Calculated properties

compound & space group & system & functional & remark & surface energy [J/m2] \\
\hline
Pr2HoSi2 & P4/mbm & (310) surface & r²SCAN & - & 1.2 \\
orthorhombic DyTaN2(1 1 0) slab & Pnma, #62 & - & r²SCAN & - & 1.9 \\
cubic ZrPd3(1 0 0) slab & Pm-3m, #221 & - & r²SCAN & - & 1.9 \\
NaBi2FeO6 & R3 & (0001) surface & r2SCAN+U & may be polar & 0.7 \\
KSn3As3 & Pnma & (001) surface & r2SCAN+rVV10 & - & 0.3 \\
FeB-type LaCu(1 0 1) slab & - & - & r2SCAN+rVV10 & - & 1.1 \\
orthorhombic Ti2FeRu2Rh3B2(2 3 0) slab & Pbam, #55 & - & r²SCAN & - & 2.7 \\
GdNiC2 & Amm2 & (111) surface & r²SCAN & - & 1.4 \\
BaNbO2N & P4/mmm & (112) surface & r2SCAN+rVV10 & - & 1.3 \\
rhombohedral Nb8Rh(10-10) slab & R-3, #148 & - & r²SCAN & - & 2.3 \\
quadruple perovskite CaCu3Mn4O12(1 0 0) slab & - & - & r²SCAN & - & 2.1 \\
Y2Pd4Zn3 & Cmce & (041) surface & r²SCAN & - & 1.3 \\